Calculated properties

formula, space group, system, functional, remark, result
Mo(110) with 5.4 Cl/nm² on the terrace, -, "etch step *MoOCl + *Cl → MoOCl2(g) (the Mo is an adatom, and takes Cl from the terrace), cell area 1.12 nm²", rev-vdW-DF2//r²SCAN+rVV10, not checked against measurements; the open-shell product is less sure, "effective activation energy Ea,eff (largest uphill climb from any state to a later one, desorption included) 4.73 eV"
"(0001)-oriented α-Al2O3 with a hydroxylated surface, 15.3 bridge-bonded OH per nm²", -, "reaction O-Hf(NEtMe)3* + H2O → O-Hf(NEtMe)2(OH)* + HNEtMe (co-reactant's ligand exchange; following O-H* + Hf(NEtMe)4 → O-Hf(NEtMe)3* + HNEtMe; the grafted Hf is bonded to one O and two OH of the surface), surface supercell of 1.37 nm²", transition-state theory on r²SCAN+rVV10, this method missed its lab check on barriers, "log10 r (r in s⁻¹ per free site), from the gas phase at 1 Torr and 100 °C 0.6; log10 r (r in s⁻¹ per free site), from the gas phase at 1 Torr and 200 °C 1.0; log10 r (r in s⁻¹ per free site), from the gas phase at 1 Torr and 300 °C 1.3; log10 r (r in s⁻¹ per free site), from the gas phase at 1 Torr and 400 °C 1.6; log10 k (s⁻¹) for barrier crossing from the adsorbed state, 100 °C 2.7; log10 k (s⁻¹) for barrier crossing from the adsorbed state, 200 °C 4.9"
formation of Ga(OH)2(NH2)(H2O) and GaF(OH)2(H2O) from HF and Ga(OH)2(NHGa(OH)2(H2O))(H2O) in aqueous solution, -, "1 molar in pure water, molecules treated as undissociated, explicit solvent omitted", ωB97M-V/SMD//B3LYP-D4, checked against only a few measurements; the continuum hydrates HF too weakly, ΔrG(25 °C) -54.0 kJ mol⁻¹; ΔrE (electronic) -31.6 kJ mol⁻¹
marcasite-type nickel diantimonide, -, r2SCAN-optimized geometry with lattice parameters c < a < b, r²SCAN + Boltzmann transport with a constant mean free path, not checked against measurements, "transverse Lorentz-force magnetoresistance Δρ/ρ (mean over three axes, B × MFP = 100 T nm) 1.3 %; transverse Lorentz-force magnetoresistance Δρ/ρ (mean over three axes, B × MFP = 1000 T nm) 41 %; ordinary (orbital) longitudinal magnetoresistance averaged over three axes at a field–mean-free-path product of 100 T nm 0.61 %; ordinary (orbital) longitudinal magnetoresistance averaged over three axes at a field–mean-free-path product of 1000 T nm 15 %"
quartz (silicon(IV) oxide), "P3221, #154", "defect pair of an Al-for-Si substitution and F in an interstitial position, charge +1, spin 1/2, about C1 symmetry, nucleus: Al with 4 O at 1.66 to 1.86 Å, part of the defect, 1.74 Å from the atom with the most spin", hybrid DFT (HSE06), "a lower, rearranged state exists; HSE06, which gave the structure, may spread the hole too far; the isotropic part lacks core polarization", principal ²⁷Al hyperfine coupling of smallest magnitude -35.3 MHz; intermediate-magnitude principal value of the ²⁷Al hyperfine tensor -38.1 MHz; largest-magnitude principal component of A(²⁷Al) -38.9 MHz
a-Si3N4 with 4.3 NH2/nm² and 4.3 NH/nm², -, "reaction N-H* + SiMe3(NHSiMe3) → N-SiMe3* + SiMe3(NH2) (SiMe3(NHSiMe3) = hexamethyldisilazane), supercell area of 1.16 nm²", r²SCAN+rVV10, its edge-sharing tetrahedra may be unusually reactive; one patch of a glass that a learned potential made; the slab has a lower form, "d_Si-N (new bond, product state) 1.73 angstrom"
amorphous In-Ga oxide (In:Ga = 1:1), -, "In atom (bonded to 5 O; to 6 O without the defect; 2.52 Å from the defect) at an O vacancy (charge +2; the missing O was bonded to 2 In and 1 Ga; nearest metals Ga at 2.5 Å, In at 2.5 Å, In at 2.6 Å, Ga at 2.7 Å and In at 3.4 Å)", LAK on r²SCAN geometries, "such values missed their lab check, which had only other elements; a learned potential made the glass", ¹¹⁵In nuclear quadrupole coupling constant (C_Q) 231 MHz
Si44N62H26 supercell representing amorphous SiN:H with 20 at% H, -, "reaction Si-N + H2O → Si-OH + H-N of one molecule with one Si-N bond, at one 1.79 Å bond picked for a low transition state and for a low product, with the attacked Si bonded to 1 H and 3 N, and the leaving N to 1 H and 2 Si at angles of 109° and 136° to the bond", transition-state theory on r²SCAN+rVV10, not checked against measurements; the glass is a bond-switching model; no tunnelling or back reaction, log10(A/s⁻¹) at 25 °C (ZPE term included in A) 13.5; log10 of the first-order rate constant in s⁻¹ at 400 °C for a molecule adjacent to the bond 8.0; log10(A/s⁻¹) at 400 °C (ZPE term included in A) 12.8; log10 of the first-order rate constant in s⁻¹ at 900 °C for a molecule adjacent to the bond 9.8; log10(A/s⁻¹) at 900 °C (ZPE term included in A) 12.6
dipolar dissociation (DD) channel e⁻ + NbO(OH)3 → [OH]⁻ + [NbO(OH)2]⁺ + e⁻ (gas phase), -, -, CCSD(T)//ωB97X-D3(BJ), not checked against measurements, 0 K thermochemical limit for the reaction 11.00 eV
S in place of N at the 180° domain wall on (10-10) in wurtzite AlN, -, "the zigzag inversion boundary IDB*, charge +1, one defect per 93 Å² of wall, wall moving held flat", r²SCAN+rVV10, "not checked against measurements; uncorrected for its images' field, which can attract the wall", "activation energy for the domain wall to step through the defect (easier direction) 3.453 eV; barrier to the wall stepping through the defect in the less favourable direction 3.636 eV; overall energy barrier for the domain wall to pass the defect, easier direction 3.700 eV; overall activation energy for the domain wall to cross the defect, harder direction 3.779 eV"
an O vacancy near the interface of amorphous SiO2 on amorphous InGaZnO4, -, "0.8 Å into the amorphous InGaZnO4 from interface 1, total charge 0, reaction: among the atoms of the O vacancy + H2, a step that breaks Ga-H, In-O, In-O, In-Si and O-H and forms Ga-H, In-O, In-O and Si-H", DFT (r2SCAN), one path at one site in one model; not checked against measurements, energy of the initial state with respect to the neutral site plus free H2 -0.42 eV; formation energy of the final state from the neutral site and gas-phase H2 -0.70 eV
SnF4 (001) surface, -, "reaction Sn* + 4 F* + CH4(g) → Sn vacancy + SnF3(CH3)(g) + HF(g) at a top Sn atom (originally bonded to 6 F), cell area 1.65 nm²", HSE06-D3(BJ)//r²SCAN+rVV10, r2SCAN+rVV10 missed its lab check on which materials etch, ΔE_overall per atom removed 4.20 eV
clean RuAl(110) surface after uptake of 1.0 F atoms/nm², -, cell area 1.00 nm², r²SCAN+rVV10, r2SCAN+rVV10's magnetism here may be an artefact, mean Bader charge (added F bonded to 1 Al and 2 Ru) -0.86 e; mean F-Ru bond length (added F bonded to 1 Al and 2 Ru) 2.425 Å; mean F-Al bond length (added F bonded to 1 Al and 2 Ru) 1.766 Å
amorphous In-Ga-Zn oxide (In:Ga:Zn = 3:2:1), -, "O atom (bonded to 1 In, 1 Ga and 1 Zn; 3.90 Å from the defect) at an O vacancy holding one H (charge +1; as H on metal; the missing O was bonded to 2 In and 2 Ga; nearest metals Ga at 2.1 Å, In at 2.2 Å, In at 2.2 Å, Ga at 2.4 Å and In at 3.5 Å)", HSE06 on r²SCAN geometries, "such values missed their lab check; a learned potential made the glass; the sign means little, as η is near 1", electric quadrupole coupling constant C_Q of the O-17 nucleus 4.37 MHz
gas-phase reaction Si(NMe2)3(StBu) → Si(NMe2)3 + StBu, -, -, PBE0-D3(BJ), not checked against measurements, "bond dissociation enthalpy at 298 K 365.9 kJ mol⁻¹; ΔrS(298 K, 1 bar) 220 J/(mol K)"
aniline adsorbed on bare TiN(100), -, "coverage 0.86 per nm², intact", r²SCAN+rVV10, -, shortest bond from adsorbate N to surface Ti 2.37 angstrom; largest change in C–N bond distance upon adsorption 0.020 angstrom
4H-carborundum, -, "W in an interstitial position, lowest-energy structure taken separately for each charge", hybrid DFT (HSE06), not checked against measurements, "defect level E(+1/0) − Ev, hydrostatic strain with ΔV/V₀ = -1.5% 1.893 eV; defect level E(+1/0) − Ev, hydrostatic strain with ΔV/V₀ = +1.5% 1.910 eV; defect level E(+1/0) − Ev, (001) biaxial strain of -2% 1.961 eV; defect level E(+1/0) − Ev, (001) biaxial strain of +2% 1.704 eV; (+1/0) charge transition level above the VBM at -1% strain under uniaxial stress along [100], most favorable defect orientation 1.857 eV; (+1/0) charge transition level above the VBM at +1% strain under uniaxial stress along [100], most favorable defect orientation 1.841 eV"
IGZO (ZnInGaO4), "R3m, #160", "As-for-Ga substitution, ordered cell, q = +2, no phonon-electron scattering, isotropic average", HSE06 (partly with r²SCAN force constants) + T-matrix and Boltzmann transport, "the same calculation in r2SCAN missed its lab check on dopants that give free carriers; the defect's scattering is probably a little low; the real, disordered material conducts heat much less well", "300 K lattice thermal conductivity at a defect density of 1E17 cm-3 25.4 W/(m K); phonon heat conductivity for 1 × 10¹⁸ defects per cubic centimetre at 300 K 25.4 W/(m K); lattice thermal conductivity (LTC) with 1 × 10^19 defects/cm^3 at T = 300 K 25.1 W/(m K); lattice thermal conductivity κL (300 K, 1e20 defects/cm³) 22.7 W/(m K); phononic thermal conductivity at 300 K with 1 × 10²¹ defects per cubic centimetre 15.3 W/(m K)"
"H-terminated Si0.75Ge0.25(001)-(2×1) apart from the reaction site, pseudomorphically strained to Si (−1.0%)", -, "reaction SiHCl3(g) → SiHCl2* + Cl* (dissociative adsorption) at the two atoms of one dimer (bare Si and bare Si), surface supercell of 2.36 nm²", HSE06-D3(BJ)//r²SCAN+rVV10, r2SCAN+rVV10 missed its lab check on barriers; one random arrangement of the alloy, "activation barrier from the adsorbed state 0.15 eV; apparent barrier referenced to separated reactants -0.35 eV; Ea,rev 2.27 eV; overall barrier height, largest energy difference between any state and a later, higher one 0.15 eV"
osmium (Os), "P63/mmc, #194", "free-standing [10-10] nanowire (d = 1.65 nm), periodic cell containing 72 atoms", DFT (r2SCAN), -, "proportion of bulk bonds up to 3.21 Å long missing from the unrelaxed as-cut structure 16 %; undercoordinated atom fraction (as cut, before relaxation) 50 %"
Pt2CuAl, "P4/mmm, #123", after r2SCAN structural relaxation, DFT (r2SCAN), -, average Fermi velocity 7.81 ×10⁵ m/s
beta-Ga2O3, C2/m, "interstitial N, charge 0, spin 1/2, about C1 symmetry, nucleus: Ga with 3 O at 1.82 to 1.84 Å and 1 N at 1.89 Å, 1.89 Å from the atom with the most spin", hybrid DFT (HSE06), -, ⁶⁹Ga quadrupolar coupling constant CQ -21.2 MHz; electric field gradient asymmetry parameter 0.56; atomic spin population (Voronoi partitioning) 0.006 electrons; s-orbital spin population in the atom's PAW sphere -0.004 electrons; Np↑ − Np↓ in the atom's PAW sphere -0.003 electrons; Nd↑ − Nd↓ in the atom's PAW sphere 0.008 electrons
vacuum-separated Hf0.5Zr0.5O2 (010) slab containing 6 cation layers and constructed from the monoclinic structure (space group P21/c), -, "alternating Hf and Zr planes, 2 HCl adsorbed per 27 Å² cell on each surface", r²SCAN+rVV10, not checked against measurements, "expansion (+) or contraction (−) of the 1–2 cation layer spacing relative to bulk (numbering starts at the outermost layer, both faces averaged) -0.3 %; expansion (+) or contraction (−) of the 2–3 cation layer spacing relative to bulk (numbering starts at the outermost layer, both faces averaged) 0.3 %; expansion (+) or contraction (−) of the 3–4 cation layer spacing relative to bulk (numbering starts at the outermost layer, both faces averaged) 0.0 %"
monoclinic (P21/c) HfO2 with Sm on 6.25% of the cation sites and compensating vacancies on 1.56% of the O sites, -, "stress-free, one quasi-random Hf30Sm2O63 cell", r²SCAN+rVV10, -, "average clamped static dielectric constant 17.3; minimum principal static dielectric constant (clamped, constant strain) 14.5; intermediate principal component of the static permittivity tensor (clamped) 17.8; largest principal static relative permittivity ε^S 19.4"
gas-phase dissociative electron attachment e⁻ + SiH3(NEtMe) → SiH3 + NEtMe⁻, -, -, PBE0-D3(BJ)//ωB97X-D3(BJ), not checked against measurements, 0 K thermochemical limit for the reaction 3.08 eV
gas-phase reaction TiCp(NMe2)3 + HF → TiF(NMe2)3 + CpH, -, -, PBE0-D3(BJ), not checked against measurements; the barrier from the reactants' complex may be much higher, "enthalpy of activation, ΔH‡, at T = 298 K for a single step, with separated reactants as the zero of enthalpy 37.3 kJ mol⁻¹; entropy of activation at 298 K and 1 bar (elementary step, from separated reactants) -149 J/(mol K)"
Sn substituting for Ga in free-standing monolayer GaS, -, -, r²SCAN+rVV10, "a lower bound, as the guest's own compounds aren't counted; not checked against measurements", "uncharged-defect formation energy (Ga-rich, μ_Sn from bulk α-Sn) 2.06 eV; uncharged-defect formation energy (S-rich, μ_Sn from bulk α-Sn) 0.59 eV"
reaction Zr(cyclo[CCHCHCHCH])(N(CH3)2)3* → Zr(N(CH3)2)3* + cyclo[CCHCHCHCH]* on Si-terminated ZrSi2(021) (axes c < a < b), -, -, harmonic transition-state theory on r²SCAN+rVV10//rev-vdW-DF2, the same calculation in rev-vdW-DF2 missed its lab check on barriers, "log10(k1/s⁻¹), forward step, T = 200 °C 0.8; log10(k1/s⁻¹), forward step, T = 300 °C 3.2; log10(k1/s⁻¹), forward step, T = 400 °C 4.8; lg(k_rev/s⁻¹) at 300 °C, site-normalised, unit coverages 2.5"
"Ir(111), with a quarter layer of O in fcc hollows (2×2)", -, "C atom (bonded to H, 2 C and Ru, and to Ir of the surface) of intact adsorbed Ru(EtCp)2, coverage 0.98 per nm²", r²SCAN+rVV10, "partly dissociated, with a bond stretched by over 18%", d(C–H) 1.28 angstrom; carbon–carbon bond length 1.47 angstrom; d(C–Ru) 2.19 angstrom; d(C–Ir_surf) 2.10 angstrom; vertical offset Δz from the highest non-H atom of the pre-adsorption surface 1.0 angstrom
amorphous In-Zn oxide (In:Zn = 1:3), -, "O atom (of a hydroxyl; neighbours Zn at 1.97 Å (which has 5 O), In at 2.10 Å (6 O); H at 1.011 Å; 1.01 Å from the defect) at interstitial H (charge +1; as a hydroxyl; nearest metals Zn at 2.3 Å, In at 2.5 Å, Zn at 2.7 Å, Zn at 2.7 Å and Zn at 2.8 Å)", r²SCAN with a full core hole, such values missed their lab check; a learned potential made the glass; includes a lasting rearrangement of the glass, O K-edge XAS onset shift vs. the same atom in the defect-free structure 1.26 eV; centre-of-gravity shift of the O K-edge absorption spectrum with respect to the same atom in the defect-free cell 1.33 eV
substitutional Cl at the O site in a-InGaZnO with In:Ga:Zn = 2:2:1, -, "EF = CBM, chemical-potential references ½Cl2, ½O2", hybrid DFT (HSE06), a learned potential made the glass; not checked against measurements, site-to-site variation (standard deviation) of ΔHf for the defect with charge +1 0.75 eV
AsH3 adsorbed on a bare CoSi2(111) slab with a Si-Co-Si surface trilayer, -, "molecular adsorbate, areal density 0.91 nm⁻²", vdW-DF2, -, shortest bond from adsorbate As to surface Co 2.42 angstrom